formula; space group; theory; formation energy per atom [eV atom⁻¹]
C10H12N6O; C2/c; r2SCAN+rVV10; 0.1
Pt3Au3Te8; R-3m; r2SCAN+rVV10; -0.2